PtGe2(110) on a Cu3VS4(110) substrate
functional: r2SCAN+rVV10
remark: this method failed a lab check: work of separation
work of separation: 0.94 J/m²

P6/mmm TaB2(10-12) on I4/m Ti4O5(100)
functional: r2SCAN+rVV10
work of separation: 3.40 J/m²
shortest distance across: 2.15 Å
contact potential: 2.11 eV

MoP2(010) on a Rb2Se(111) substrate
functional: r2SCAN+rVV10
remark: this method failed a lab check: work of separation
work of separation: 0.36 J/m²

TaB(010) on a Bi12GeO20(100) substrate
functional: r2SCAN+rVV10
remark: this method failed a lab check: work of separation
work of separation: 3.56 J/m²

BaMg2Bi2(10-11) on a PtS(110) substrate
functional: r2SCAN+rVV10
work of separation: 1.48 J/m²
shortest distance across: 2.43 Å
interface dipole: -1.73 eV

Pt2Si(112) on a BAs(110) substrate
functional: r2SCAN+rVV10
remark: this method failed a lab check: work of separation
work of separation: 1.92 J/m²

LaYO3(100) on a PtP2(110) substrate
functional: r2SCAN+rVV10
work of separation: 1.34 J/m²
shortest distance across: 2.16 Å
interface dipole: -1.22 eV

P-3m1 HfSe2(0001) on I-42d MgGeP2(110)
functional: r2SCAN+rVV10
work of separation: 0.23 J/m²
shortest distance across: 3.18 Å
interface dipole: -0.05 eV

Sr3SiO5(101) on a c-BN(110) substrate
functional: r2SCAN+rVV10
work of separation: 1.53 J/m²
shortest distance across: 1.42 Å
interface dipole: -2.28 eV

ZnSe(110) on a CuInS2(110) substrate
functional: r2SCAN+rVV10
work of separation: 1.19 J/m²
shortest distance across: 2.30 Å
interface dipole: -0.04 eV

Fm-3m Au(111) on P63mc CdSe(0001)A
functional: r2SCAN+rVV10
remark: this method failed a lab check: work of separation
work of separation: 0.83 J/m²

P63/m Si3N4(11-20) on P4/nbm BaAl2Te4(100)
functional: r2SCAN+rVV10
work of separation: 1.40 J/m²
shortest distance across: 1.82 Å
interface dipole: 1.85 eV

GeSe(001) on a Rb2S3(100) substrate
functional: r2SCAN+rVV10
work of separation: 0.34 J/m²
shortest distance across: 2.52 Å
interface dipole: 0.18 eV

Pnma MoO3(100) on R-3m La2GeI2(0001)
functional: r2SCAN+rVV10
work of separation: 0.24 J/m²
shortest distance across: 3.25 Å
interface dipole: 1.73 eV

Ir(111) on a Bi2MgO6(101) substrate
functional: r2SCAN+rVV10
remark: this method failed a lab check: work of separation
work of separation: 3.12 J/m²

Pt3Sn(111)/RuB2(110) interface
functional: r2SCAN+rVV10
work of separation: 3.38 J/m²
work of adhesion (at most twice the metal's surface energy): 3.38 J/m²
contact angle: 12 degrees
spacing: 1.87 Å